First-principles data

1. LaPb (Pm-3m): r2SCAN meta-GGA density 8.818 g/cm³, ⟨d_NN⟩ 3.485 Å, unit-cell edge length a 4.024 Å, mean distance between the lead site and the 8 closest atoms 3.485 Å